Computed values

We ran r²SCAN on Y15C19 (P4/mnc) and found that its bulk modulus B$_0$ is 118 GPa.
When Ba2HOI (Cmme) is calculated with HSE, the calculated E$_{gap}$ is 4.3 eV.
We ran GW (G₀W₀@HSE06) on Al4SnO7 (Pmn21) and found that its calculated E$_{gap}$ is 6.4 eV.
We ran GGA-PBEsol on VCr$_2$C$_2$ (No. 36) and found that its calculated E$_{gap}$ is 0.0 eV.
We ran diffusion Monte Carlo on cohesion (with LDA's fixed nodes, against r2SCAN+rVV10) on zinc-blende BeSe (F-43m) and found that its DMC correction to E$_{coh}$ is -0.26 eV per atom.
We ran r2SCAN+rVV10 on half-Heusler ScNiBi (No. 216) and found that its formation energy from the elements is -0.7 eV per atom.
We ran an optimally tuned hybrid (PBE-based) on Pb$_3$Zr$_2$TiO$_9$ (No. 156) and found that its tuned fraction of short-range exact exchange is 19.7 % and its spread of the WF selected for tuning is 2.42 Å².
We ran r²SCAN on AlTi$_4$N$_3$ MAX phase and found that its mass density is 4.81 g/cm^3, its energy relative to competing phases is -23 meV/atom, its cohesive energy per atom is 6.23 eV per atom and its electronic density of states at the Fermi level N(E$_F$) is 0.15 per eV per atom. Experiment gives it a density of 4.7 g/cm³ (413 MAX phase).
We ran r2SCAN+rVV10 on InSbSe (No. 62) and found that its mean atomic volume is 30 Å³/atom.
We ran r²SCAN on CrGa$_4$(001) surface (No. 58) and found that its γ$_{surf}$ is 0.8 J m-2.
We ran r²SCAN on chalcopyrite beryllium silicon nitride and found that its formation energy from the elements is -1.4 eV per atom.
We ran r2SCAN+rVV10 on ordered Mg$_{0.25}$Zn$_{0.75}$S (No. 215) and found that its formation energy from the elements is -1.1 eV per atom.